Crystal & Symmetry & Method & Remark & Formation energy [eV per atom] \\
\hline
Ge2SbScS5 & P3m1 & GGA-PBE & doubtful: it includes the strain energy of another functional's geometry & -0.67 \\
CdHgSeTe & No. 119 & PET-OMAD-S (machine-learned potential) & - & -0.30 \\
Sc3RuC4 & No. 71 & LDA & - & -0.60 \\
RbLuAsI & R3m & MACE-MPA-0 (machine-learned potential) & - & -1.15 \\